First-principles data

Within r2SCAN+rVV10, K4P2O6·4H2O [P21/c, monoclinic] is found to have a ΔEf of -1.71 eV/atom.
Within r2SCAN meta-GGA, SrAg8Ga4 [I4/mmm, tetragonal] is found to have a ρ_calc of 8.21 g/cm³, a formation energy ΔEcp relative to the most competing phases of 110 meV/atom, a cohesive energy of the solid of 2.85 eV/atom and an electronic density of states at the Fermi level N(EF) of 0.38 per eV per atom.
a (1 2 1)-oriented monoclinic LiYO2 surface was studied in r2SCAN meta-GGA, where its surface energy equals 0.99 J m-2.
Within r2SCAN+U, Bi4Ti3O12 [Cc] is found to have a ΔEf of -2.32 eV/atom.